Computed values

With r2SCAN, we obtain for B3 F1 O10 Pb6 (Pbcm) a clamped-ion dielectric permittivity ε(∞) of 4.21, a frequency of the softest optical mode at the Brillouin-zone center of 19 cm^-1 and a highest Γ-point phonon frequency including LO–TO splitting of 1373 cm^-1.
With HSE06, we obtain for cubic CsHgCl3 a calculated smallest direct gap of 1.92 eV and a calculated SOC-corrected band gap of 0.46 eV.
Calculations on La3 Sn1 (Pm-3m) with PBE yield a magnetic moment per atom of 0.00 μB/atom.
With r2SCAN, we obtain for H1 Hf1 Zr1 (Cmme) an E_f of -0.28 eV/atom.